Calculated properties

BaPd2P2 (barium palladium phosphide) [I4/mmm]
functional: MS2
density of states within about 0.2 eV of the Fermi energy: 0.392 states/eV per atom

TiMoC [R3m], on the lattice of WMoC
functional: optB88-vdW
density of states within about 0.2 eV of the Fermi energy: 0.733 states/eV per atom
average Fermi velocity: 2.658 10⁵ m/s

Au-Ga compound AuGa2 [Fm-3m], -1.5% uniaxial strain along [001]
functional: DFT-PBE
density of states within about 0.2 eV of the Fermi energy: 0.328 states/eV per atom
average Fermi velocity: 11.09 10⁵ m/s
strain energy per atom: 0.486 meV atom⁻¹
uniaxial stress σ (positive in tension): -0.556 GPa

Rh-Cu compound RhCu [Pmmn]
functional: DFT-r2SCAN
density of states within about 0.2 eV of the Fermi energy: 1.250 states/eV per atom
average Fermi velocity: 2.537 10⁵ m/s
direction-averaged ωp: 5.147 eV
ρ0λ averaged over transport directions: 6.582 10⁻¹⁶ Ω m²

antiperovskite MgCNi3, +2% biaxial strain in the (001) plane
functional: DFT-PBE
density of states within about 0.2 eV of the Fermi energy: 0.883 states/eV per atom
strain energy per atom: 9.053 meV atom⁻¹
average in-plane normal stress (+ tensile, − compressive): 6.355 GPa

antiperovskite AlTi3C
functional: r2SCAN+rVV10
density of states within about 0.2 eV of the Fermi energy: 0.555 states/eV per atom

Ag-Zn compound AgZn2 [I4/mcm]
functional: DFT-r2SCAN
density of states within about 0.2 eV of the Fermi energy: 0.271 states/eV per atom

Pt-Cu compound Pt2Cu [P-3m1]
functional: rVV10
density of states within about 0.2 eV of the Fermi energy: 1.055 states/eV per atom
average Fermi velocity: 4.332 10⁵ m/s

ε-TaN [P-62m]
functional: DFT (LDA)
density of states within about 0.2 eV of the Fermi energy: 0.101 states/eV per atom

Au-Pd compound Au3Pd [Pm-3m], on the lattice of Au3Cu
functional: DFT-PBE
remark: doubtful
density of states within about 0.2 eV of the Fermi energy: 0.321 states/eV per atom

Ru3Cu [P-6m2]
functional: DFT-PBE
density of states within about 0.2 eV of the Fermi energy: 0.749 states/eV per atom
average Fermi velocity: 5.023 10⁵ m/s

B2 RuZr, at 6 GPa
functional: DFT-PBE
density of states within about 0.2 eV of the Fermi energy: 0.308 states/eV per atom
average Fermi velocity: 6.920 10⁵ m/s
direction-averaged ωp: 4.940 eV
ρ0λ averaged over transport directions: 15.74 10⁻¹⁶ Ω m²

fluorite-type PtGa2 [Fm-3m]
functional: DFT-PBE
density of states within about 0.2 eV of the Fermi energy: 0.417 states/eV per atom
average Fermi velocity: 9.780 10⁵ m/s
G_Hill: 21.64 GPa
Hill-averaged Young's modulus: 60.90 GPa
c11: 130.2 GPa
c12: 98.95 GPa

fluorite-type Sn2Pt, +3% uniaxial strain along [111], other dimensions held
functional: DFT-PBE
density of states within about 0.2 eV of the Fermi energy: 0.359 states/eV per atom
average Fermi velocity: 8.759 10⁵ m/s

Ta-W-Ti compound TaWTi2 [F-43m], on the lattice of TaWMo2
functional: PW91
density of states within about 0.2 eV of the Fermi energy: 1.603 states/eV per atom
average Fermi velocity: 3.859 10⁵ m/s
spin polarization around the Fermi energy: 0.02 %
max. atomic spin moment ms: 0.383 μB

MoTaCN [P3m1]
functional: DFT-r2SCAN
density of states within about 0.2 eV of the Fermi energy: 0.256 states/eV per atom
average Fermi velocity: 3.751 10⁵ m/s

Pt [Fm-3m]
functional: DFT (LDA)
density of states within about 0.2 eV of the Fermi energy: 1.736 states/eV per atom
average Fermi velocity: 4.439 10⁵ m/s
direction-averaged ωp: 9.101 eV
ρ0λ averaged over transport directions: 3.376 10⁻¹⁶ Ω m²
measured: plasma energy 6.6 eV (300 K, infrared Drude fit)

MoSiC2 [P-4m2]
functional: DFT (LDA)
density of states within about 0.2 eV of the Fermi energy: 0.662 states/eV per atom
average Fermi velocity: 3.974 10⁵ m/s
direction-averaged ωp: 5.440 eV
ωp (basal plane): 5.696 eV
c-axis unscreened plasma energy: 4.889 eV
ρ0λ averaged over transport directions: 8.026 10⁻¹⁶ Ω m²

rock-salt ScN [Fm-3m], +1.5% biaxial strain in the (001) plane
functional: WC
density of states within about 0.2 eV of the Fermi energy: 0.027 states/eV per atom
strain energy per atom: 7.329 meV atom⁻¹
average in-plane normal stress (+ tensile, − compressive): 6.739 GPa

Cd3SnS4 [P4/mmm]
functional: DFT-PBEsol
density of states within about 0.2 eV of the Fermi energy: 0.120 states/eV per atom
G_Hill: 34.27 GPa
Hill-averaged Young's modulus: 89.43 GPa
c11: 114.8 GPa
c12: 65.99 GPa
c13: 44.99 GPa

rock-salt TiN [Fm-3m], at 1.5 GPa
functional: PW91
density of states within about 0.2 eV of the Fermi energy: 0.428 states/eV per atom
average Fermi velocity: 6.937 10⁵ m/s
direction-averaged ωp: 7.655 eV
ρ0λ averaged over transport directions: 6.040 10⁻¹⁶ Ω m²
measured: TiN (Fm-3m) at ambient pressure: plasma energy 7 eV

HfTiC (hafnium titanium carbide) [R3m]
functional: LAK
density of states within about 0.2 eV of the Fermi energy: 0.619 states/eV per atom
average Fermi velocity: 3.305 10⁵ m/s

Ti-Rh-In compound TiRh2In [Fm-3m]
functional: DFT-PBEsol
density of states within about 0.2 eV of the Fermi energy: 0.931 states/eV per atom
average Fermi velocity: 2.468 10⁵ m/s

IrO2 (iridium oxide) [P42/mnm], -1.2% biaxial strain in the (001) plane
functional: DFT-PBEsol
density of states within about 0.2 eV of the Fermi energy: 0.453 states/eV per atom
direction-averaged ωp: 4.002 eV
ωp (basal plane): 4.282 eV
c-axis unscreened plasma energy: 3.374 eV
ρ0λ averaged over transport directions: 11.76 10⁻¹⁶ Ω m²
ab-plane ρ × λ: 10.67 10⁻¹⁶ Ω m²